First-principles data

Y5Bi4Se in I4/m was studied in SevenNet-l3i5 (machine-learned potential) (remark: without LO-TO splitting), where its highest optical phonon frequency at Γ equals 138 cm-1.